Simulation summary

aniline adsorbed on GaAs(100)-(2×2), ending in As dimers with one H each, coverage 0.78 per nm², intact by r2SCAN+rVV10 => shortest nonbonded distance from adsorbate H to surface As 2.95 Å